We ran revPBE on a 2D sheet of ordered GaTe0.5Se0.5 (+2% biaxial strain in its plane) and found that its ΔE vs. the undeformed cell is 6.675 meV atom⁻¹ and its average in-plane stress σ2D (+ tensile, − compressive) is 1.306 N/m.
When Ga2BAs3 [Imm2, No. 44] (-2% biaxial strain in the (010) plane) is calculated with PBE, the ΔE vs. the undeformed cell is 9.256 meV atom⁻¹ and the mean in-plane stress σ∥ (positive = tensile) is -3.667 GPa.
We ran MACE-MPA-0 (machine-learned potential) on ordered Sc0.5In0.5N [P3m1, No. 156] (+3.6% biaxial strain in the (0001) plane) and found that its ΔE vs. the undeformed cell is 20.43 meV atom⁻¹ and its mean in-plane stress σ∥ (positive = tensile) is 4.625 GPa.
We ran SevenNet-0+D3(BJ) (machine-learned potential) on HfO2 [P42/nmc] (+0.75% biaxial strain in the (001) plane) and found that its ΔE vs. the undeformed cell is 2.141 meV atom⁻¹ and its mean in-plane stress σ∥ (positive = tensile) is 4.145 GPa.
When Zr3Si3N8 [R3, No. 146] (+2.4% biaxial strain in the (0001) plane) is calculated with r²SCAN, the ΔE vs. the undeformed cell is 11.23 meV atom⁻¹ and the mean in-plane stress σ∥ (positive = tensile) is 6.158 GPa.
We ran Stillinger-Weber (force field) on a 2D sheet of MoSSe (+1% biaxial strain in its plane) and found that its ΔE vs. the undeformed cell is 2.323 meV atom⁻¹ and its average in-plane stress σ2D (+ tensile, − compressive) is 1.218 N/m.
We ran GFN1-xTB (tight binding) on ordered Ga0.75Al0.25N [P3m1, No. 156] (+0.5% biaxial strain in the (0001) plane) and found that its ΔE vs. the undeformed cell is 0.422 meV atom⁻¹ and its mean in-plane stress σ∥ (positive = tensile) is 1.044 GPa.
We ran PBE on ordered Ga0.25Al0.75Sb [R3m, No. 160] (-1.5% biaxial strain in the (0001) plane) and found that its ΔE vs. the undeformed cell is 4.843 meV atom⁻¹ and its mean in-plane stress σ∥ (positive = tensile) is -1.727 GPa.